Formula  Symmetry  Method  Remark  Result  measured
Hf4MoIr3(111) surface  Im-3m  DFT-r2SCAN  -  γ_surf 2.5 J m-2  -
CuInSeS  I212121  DFT-HSE06  -  κ_lat (a axis, 300 K, HSE06 BTE) 5.77 W/m·K; HSE06 phonon thermal conductivity in the b direction at room temperature from Boltzmann transport theory 5.46 W/m·K; c-axis lattice thermal conductivity at room temperature from the Boltzmann transport equation with HSE06 5.54 W/m·K; HSE06 BTE mean free path Λ_50 at 50% thermal conductivity accumulation at room temperature 191.5 nm; average isotopically pure lattice thermal conductivity at room temperature (BTE, HSE06) 5.61 W/m·K; 4ph share of the total scattering rate of heat-carrying phonons at room temperature (HSE06 phonon BTE) 18.0 %  -
CaLaGe3  Fmmm  DFT-PBEsol  -  bulk modulus B 52 GPa  -
LiCu6  R-3  DFT-r2SCAN  -  magnetic moment per atom 0.0 μB per atom  -
Ti3O3N2  Cmcm  DFT-HSE06  -  κ_lat (a axis, 300 K, HSE06 BTE) 10.84 W/m·K; HSE06 phonon thermal conductivity in the b direction at room temperature from Boltzmann transport theory 9.10 W/m·K; c-axis lattice thermal conductivity at room temperature from the Boltzmann transport equation with HSE06 11.09 W/m·K; HSE06 BTE mean free path Λ_50 at 50% thermal conductivity accumulation at room temperature 59.0 nm; average isotopically pure lattice thermal conductivity at room temperature (BTE, HSE06) 10.38 W/m·K; 4ph share of the total scattering rate of heat-carrying phonons at room temperature (HSE06 phonon BTE) 7.5 %  -
ZnIn2SiN4(102) surface  I-42m  DFT-r2SCAN  -  ionization potential (IP) 5.3 eV  -
half-Heusler ScRhTe  -  DFT-r2SCAN  -  shear modulus of elasticity 52 GPa; elastic modulus (E) 137 GPa  -
niobium subnitride  P-3m1  rev-vdW-DF2  -  formation energy from the elements -0.9 eV atom⁻¹  Nb2N (phase not stated): formation enthalpy = -59.9 kcal/mol, or -0.866 eV/atom (298 K)
CuV(PO4)2  P21/m  DFT-HSE06  -  ω_max(Γ) in HSE06 without LO-TO splitting 1258 cm-1; maximum IR mode intensity calculated with HSE06 2440 km/mol per formula unit; total IR intensity per unit volume (HSE06) 93.50 km/mol per Å³; relative contribution of the most intense peak to the total infrared intensity at the HSE06 level 19 %; frequency ω of the mode with the highest IR intensity at the HSE06 level 852 cm-1  -
LiV(HPO4)(PO4)  Pc  r2SCAN+U  without scattering by spins  a-axis lattice thermal conductivity κ_lat at room temperature (r2SCAN+U, phonon BTE) 5.21 W/m·K; lattice contribution to the thermal conductivity along b at room temperature (Peierls–Boltzmann equation, r2SCAN with a Hubbard U correction) 3.62 W/m·K; c-axis lattice thermal conductivity at room temperature from the Boltzmann transport equation with r2SCAN+U 4.35 W/m·K; r2SCAN+U Boltzmann-transport lattice thermal conductivity κ_l along the highest-κ direction at room temperature 5.24 W/m·K; r2SCAN+U BTE mean phonon thermal conductivity at room temperature neglecting phonon-isotope scattering 4.30 W/m·K  -
Ni2Si3  P63/mmc  DFT-r2SCAN  -  current spin polarisation (positive for majority spin) 0.00 %; minimum directional plasma frequency 5.09 eV; maximum plasma frequency over all directions 6.92 eV; electron mean free path–resistivity product λρ_0 10.7 10⁻¹⁶ Ω m²; ρλ along the best axis 9.2 10⁻¹⁶ Ω m²; (ρλ)_max (worst axis) 16.0 10⁻¹⁶ Ω m²  -
ZrGa2  Cmmm  DFT-r2SCAN  -  ħω_p (r²SCAN) 4.20 eV; ρ(300 K) for 8 nm × 8 nm wire from r2SCAN 30.8 μΩ-cm; ρ_ph(77 K) from Ziman's resistivity formula 3.22 μΩ-cm; τ_Drude (300 K, r2SCAN) 13.4 fs; temperature coefficient of resistivity (TCR) due to electron-phonon scattering at room temperature, calculated with r2SCAN 0.362 % per K; ratio of the largest to the smallest principal resistivity calculated with r2SCAN 1.74  -
BiZrO4  P-1  G0W0@r2SCAN (with r2SCAN's spin-orbit coupling added)  -  theoretical direct bandgap E_g,dir (G0W0 with SOC) 2.32 eV; theoretical difference between the direct and fundamental band gaps (G0W0+SOC) 0.00 eV  -
cubic yttrium sesquioxide  -  DFT-r2SCAN  -  shear modulus of elasticity 66 GPa; elastic modulus (E) 173 GPa  shear modulus = 67 GPa, Young's modulus = 171.91 GPa (ceramic, dynamic elastic sphere resonance)
A15 V3Au(111) surface  Pm-3n  DFT-r2SCAN  -  work function φ 4.0 eV  -
Y2CuGe4O12  P-1  Boltzmann equation in r2SCAN  -  proportion of κ_L due to wave-like phonon tunnelling at room temperature (Boltzmann equation, r2SCAN) 11.00 %; average phonon linewidth-to-frequency ratio at room temperature from the Boltzmann transport equation with r2SCAN 2.10 %  -
ZrMoAl  Cmcm  r2SCAN, from the optical spectrum  -  plasma frequency of the conduction electrons 3.25 eV  -
NaLiMgS2  P3m1  DFT-r2SCAN  -  magnetic moment per atom 0.0 μB per atom  -
BaZnCl4(101) surface  Pbcn  r2SCAN+rVV10  -  γ_surf 0.3 J m-2  -
MgBeSi2As4  I-4  Boltzmann equation in r2SCAN  -  proportion of κ_L due to wave-like phonon tunnelling at room temperature (Boltzmann equation, r2SCAN) 0.31 %; κ_ph anisotropy ratio (max/min, 300 K, r2SCAN-BTE) 1.00; lattice thermal conductivity along the least conductive direction at room temperature (BTE, r2SCAN) 30.54 W/m·K; average phonon linewidth-to-frequency ratio at room temperature from the Boltzmann transport equation with r2SCAN 0.41 %; lattice thermal conductivity (κ_xx + κ_yy + κ_zz)/3 at room temperature (r2SCAN, BTE) 30.61 W/m·K  -
ScPd  Fm-3m  DFT-r2SCAN  -  shear modulus of elasticity 18 GPa; elastic modulus (E) 51 GPa  -
Sn4TeS3  Pm  AMSET without the carriers' screening of phonons (r2SCAN's bands fitted to HSE06's, with spin-orbit coupling)  -  relative contribution of polar optical phonons to electron scattering in the pure crystal at 600 K 92 %; n-type power factor anisotropy at 600 K (AMSET, best-axis peak over worst-axis value at the same doping) 2.2; peak n-type thermoelectric power factor S²σ at 600 K along the most favorable axis, from AMSET 41.3 μW/(cm K²); n-type electrical conductivity from AMSET at a carrier density of 10¹⁹ cm⁻³ and T = 600 K 43 S/cm; μ_e (n = 10¹⁹ cm⁻³, 600 K, AMSET) 27 cm² V⁻¹ s⁻¹  -
Zr3GeO  Cmcm  phonons alone in r2SCAN, at 300 K  -  electron MFP at room temperature (r²SCAN, incl. SOC correction if any) 6.9 nm; phonon-limited electrical resistivity at room temperature (r2SCAN, including any spin-orbit correction) 41.74 μΩ-cm  -
MgPt2  Fd-3m  DFT-r2SCAN  -  shear modulus of elasticity 57 GPa; elastic modulus (E) 153 GPa  -